gallium substituting for aluminum near the interface of amorphous Al2O3 on amorphous InGaZn4O7, 5.2 Å from interface 1 in a-Al2O3, coordinated by 4 O by r2SCAN (remark: one site in one model; shallow levels aren't counted) -> charge state stable throughout the band gap of amorphous InGaZn4O7 0.00 e